First-principles data

We ran RPBE on Rh self-diffusion along the Σ5 (001) twist grain boundary in fcc Rh (remark: the same calculation in r2SCAN missed its lab check; may depend on the cell's width) and found that its minimum activation energy over directions, referenced to bulk diffusion is -1.93 eV.